DFT results

When CuHg2GaS4 (space group I-42m) (temperature: 300) is calculated with r²SCAN, the r2SCAN-BTE phonon thermal conductivity at room temperature, maximised over all directions is 1.31 W m-1 K-1, the mean κ_lat at room temperature with no phonon–isotope scattering (r2SCAN phonon BTE) is 1.10 W m-1 K-1, the relative weight of four-phonon processes in the scattering of heat-conducting phonons at room temperature (r2SCAN Boltzmann transport) is 37.5 %, the κ-weighted median phonon MFP (r2SCAN, BTE, 300 K) is 5.9 nm, the r2SCAN-BTE κl ∥ a at room temperature is 1.31 W m-1 K-1 and the phonon thermal conductivity along b at room temperature from r²SCAN Boltzmann transport calculations is 1.31 W m-1 K-1.
When ordered Mg0.8Cd0.2Se (space group Cmc21) (temperature: 300) is calculated with r²SCAN, the r2SCAN-BTE phonon thermal conductivity at room temperature, maximised over all directions is 7.82 W m-1 K-1, the mean κ_lat at room temperature with no phonon–isotope scattering (r2SCAN phonon BTE) is 6.45 W m-1 K-1, the relative weight of four-phonon processes in the scattering of heat-conducting phonons at room temperature (r2SCAN Boltzmann transport) is 14.8 %, the κ-weighted median phonon MFP (r2SCAN, BTE, 300 K) is 114.0 nm, the r2SCAN-BTE κl ∥ a at room temperature is 4.89 W m-1 K-1 and the phonon thermal conductivity along b at room temperature from r²SCAN Boltzmann transport calculations is 5.90 W m-1 K-1.
We ran r²SCAN on ZnAl2GeN4 (space group Pmn21) (temperature: 300) and found that its r2SCAN-BTE phonon thermal conductivity at room temperature, maximised over all directions is 76.96 W m-1 K-1, its mean κ_lat at room temperature with no phonon–isotope scattering (r2SCAN phonon BTE) is 77.89 W m-1 K-1, its relative weight of four-phonon processes in the scattering of heat-conducting phonons at room temperature (r2SCAN Boltzmann transport) is 2.9 %, its κ-weighted median phonon MFP (r2SCAN, BTE, 300 K) is 613.8 nm, its r2SCAN-BTE κl ∥ a at room temperature is 76.96 W m-1 K-1 and its phonon thermal conductivity along b at room temperature from r²SCAN Boltzmann transport calculations is 65.64 W m-1 K-1.
We ran r²SCAN on PbS2 (space group Fd-3m) and found that its r2SCAN-BTE phonon thermal conductivity at room temperature, maximised over all directions is 2.93 W m-1 K-1.